First-principles data

reaction N₂O* → NO* + N* on Ru(0001) precovered with 1.3 COD per nm², 1.59 nm² cell, cod: 1,5-cyclooctadiene by rev-vdW-DF2 => transition-state N–N bond length for the bond being broken 1.68 Å, imaginary frequency of the transition state (magnitude, rigid slab) 325 1/cm, q_ads(TS), net Bader charge -1.30 e, zero-point energy contribution to the forward activation barrier -0.02 eV